compound & space group & experimental value & theory & result \\
\hline
LiMo2S4F & P3m1 & - & r²SCAN+rVV10 & formation energy -1.50 eV per atom \\
CsRbCaSi4 & P2_1/m & - & HSE06 & theoretical band gap 2.10 eV \\
MgMn2P2 & P4mm & - & r²SCAN+rVV10 & largest atomic moment 3.44 μB; magnetisation 0.00 T; size of the spin polarisation at Fermi level 0.0 %; lead of parallel spins over the best other order -401.3 meV per magnetic atom \\
Ba5AuSb3 & P6_3/mcm & - & r2SCAN & formation energy -1.24 eV per atom \\
copper(III) oxide (Cu2O3) & R-3c & - & r²SCAN+rVV10 & net magnetic moment 0.00 μB per atom \\
layered perovskite Na2La2Ti3O10 & - & band gap 3.5 eV (powder) & r2SCAN & theoretical band gap 2.48 eV \\
GdRh2GeSi & P4/mmm & - & r2SCAN & theoretical band gap 0.00 eV \\
iron(II) bromide (FeBr2) & Pnnm & FeBr2 (P-3m1): density 4.636 g/cm³ (298 K) & r²SCAN+U+rVV10 & density 4.79 g/cm³ \\
lithium aluminum disulfide (LiAlS2) & R32 & - & r2SCAN & theoretical band gap 3.51 eV \\
LiNbS2 & P63/mmc & - & HSE06+D3 & formation energy -1.59 eV per atom \\
MgGe2F6 & Pnnm & - & PBE & density 2.58 g/cm³; energy above competing phases -23 meV/atom; cohesive energy 4.36 eV/atom \\
sulvanite-type copper tantalum sulfide & - & - & r²SCAN+rVV10 & density 5.13 g/cm³; energy above competing phases -39 meV/atom; cohesive energy 4.83 eV/atom \\